Computed values

Crystal  System  Method  Remark  Result
bare Mo(110) slab  surface Mo atom (bonded to 10 Mo, and to Cl of the adsorbate; level with the adsorbate-free surface's top heavy atom; one of 4 alike) beside reacted HfCp2Cl2 (split into C10H9ClHf (on Mo), H (on Mo) and Cl (on Mo)), adsorbed at an areal density of 0.89/nm²  RPBE ΔSCF on r2SCAN+rVV10 geometries  its lab check passed, but had no case like this; other products may be lower  core-level Mo 3d5/2 binding energy (from the Fermi level, calibrated to one measured line) 227.69 eV; core-level Mo 3d5/2 binding-energy shift (relative to the substrate's own line) -0.21 eV
gaseous tetrakis(dimethylamido)molybdenum (Mo(NMe2)4)  Mo atom (bonded to 4 N), molecule in isolation  PBEsol ΔSCF on r2SCAN+rVV10 geometries  its lab check passed, but lacked some of these elements; its calibration, in a metal, may not carry over; less sure for a transition metal in a compound  core-level Mo 3d5/2 binding energy (from the vacuum level, calibrated to one measured line) 233.27 eV
Si(100)-(2×1) with two H atoms per dimer, one at each end  Mo atom (in Cl2HMoO; bonded to O, H and 2 Cl, and to Si of the surface) of reacted MoO2Cl2 (split into Cl2HMoO (with H from the slab, on Si) and O (on Si)), adsorbed at an areal density of 0.85/nm²  r2SCAN ΔSCF on r2SCAN+rVV10 geometries  its lab check passed, but had no case like this; its calibration, in a metal, may not carry over; other products may be lower; less sure, as electrons probably drifted into a level that the hole pulls down; functionals disagree widely; less sure for a transition metal in a compound  core-level Mo 3d5/2 binding energy (from the vacuum level of the adsorbate-free surface, calibrated to one measured line) 234.88 eV
Mo(110)/m-HfO2(010)/Mo(110) stack with 5.6 extra O atoms per nm²  Mo atom (bonded to 3 O at 2.05 to 2.25 Å and 7 Mo at 2.60 to 3.19 Å; in the electrode's outer plane) in a stack  PBEsol ΔSCF on r2SCAN geometries  atoms' shifts narrowly missed their lab check; one small model of the interface  core-level Mo 3d5/2 binding energy (from the Fermi level, calibrated to one measured line) 228.59 eV; core-level Mo 3d binding-energy shift (relative to the mean line inside the electrode) 0.40 eV; initial-state part of the Mo 3d shift (relative to the mean line inside the electrode) 0.57 eV; final-state (screening) part of the Mo 3d shift (relative to the mean line inside the electrode) -0.17 eV
α-cristobalite SiO2(101) with 4.9 single silanols per nm²  Mo atom (in C5MoO5; bonded to 5 C, and to O of the surface) of the adsorbed product of the step Mo(CO)6 → Mo(CO)5* + CO, coverage 0.61 per nm²  r2SCAN ΔSCF on r2SCAN+rVV10 geometries  its lab check passed, but had no case like this; its calibration, in a metal, may not carry over; the product may have lower forms; less sure for a transition metal in a compound  core-level Mo 3d5/2 binding energy (from the vacuum level of the adsorbate-free surface, calibrated to one measured line) 233.86 eV
(111) surface of TiN with a full oxygen overlayer where the next nitrogen layer would lie and hydrogen on every third oxygen atom  Mo atom (bonded to O and 4 Cl) of intact adsorbed MoOCl4, adsorbed at an areal density of 1.08/nm²  PBEsol ΔSCF on r2SCAN+rVV10 geometries  its lab check passed, but had no case like this; an idealized termination; its calibration, in a metal, may not carry over; a bond of the surface opens; about the mean of a spin-split line; less sure for a transition metal in a compound  core-level Mo 3d5/2 binding energy (from the Fermi level, calibrated to one measured line) 228.92 eV
bare Ru(0001) slab  Mo atom (bonded to 4 N, and to 3 Ru of the surface) of intact adsorbed Mo(NMe2)4, adsorbed at an areal density of 0.99/nm²  r2SCAN ΔSCF on r2SCAN+rVV10 geometries  its lab check passed, but had no case like this; its calibration, in a metal, may not carry over; less sure for a transition metal in a compound  core-level Mo 3d5/2 binding energy (from the Fermi level, calibrated to one measured line) 228.82 eV
bare W(110) slab  Mo atom (bonded to 6 F) of intact adsorbed MoF6, adsorbed at an areal density of 0.88/nm²  PBEsol ΔSCF on r2SCAN+rVV10 geometries  its lab check passed, but had no case like this; partly dissociated, with a bond stretched by over 18%; its calibration, in a metal, may not carry over; at best metastable, as a reacted form is lower; about the mean of a spin-split line; less sure for a transition metal in a compound  core-level Mo 3d5/2 binding energy (from the Fermi level, calibrated to one measured line) 229.72 eV
gaseous bis(benzene)molybdenum (Mo(C6H6)2)  Mo atom (bonded to 12 C), isolated molecule  PBEsol ΔSCF on r2SCAN+rVV10 geometries  its lab check passed, but lacked some of these elements; its calibration, in a metal, may not carry over; less sure for a transition metal in a compound  core-level Mo 3d5/2 binding energy (from the vacuum level, calibrated to one measured line) 232.56 eV
Mo(110)/amorphous Al2O3/Mo(110) with an excess of 6.2 O atoms nm⁻²  Mo atom (bonded to 2 O at 2.06 to 2.21 Å and 8 Mo at 2.61 to 3.29 Å; in the electrode's outer plane) in a stack  PBEsol ΔSCF on r2SCAN geometries  atoms' shifts narrowly missed their lab check; one small model of the interface; the stack has a lower, rebuilt form  core-level Mo 3d5/2 binding energy (from the Fermi level, calibrated to one measured line) 228.36 eV; core-level Mo 3d binding-energy shift (relative to the mean line inside the electrode) 0.23 eV; initial-state part of the Mo 3d shift (relative to the mean line inside the electrode) 0.32 eV; final-state (screening) part of the Mo 3d shift (relative to the mean line inside the electrode) -0.09 eV